Simulation summary

trigonal Al$_{2}$LuYO$_{6}$ [P$\bar{3}$m1] by DFT (PBEsol) (remark: without LO-TO splitting) => highest phonon wavenumber at q = 0 (without LO–TO splitting) 839 cm^-1
rhombohedral FeYO$_{3}$ [R$\bar{3}$c] by CHGNet 0.3.0 (machine-learned potential) (remark: without LO-TO splitting) => highest phonon wavenumber at q = 0 (without LO–TO splitting) 576 cm^-1
TiSiO4 [P63mc] by rigid-ion Morse (force field) (remark: without LO-TO splitting) => highest phonon wavenumber at q = 0 (without LO–TO splitting) 1058 cm^-1
cubic ZrN, (110) biaxial strain, ε = +1.5% by DFT (PBEsol) (remark: without LO-TO splitting) => highest phonon wavenumber at q = 0 (without LO–TO splitting) 493 cm^-1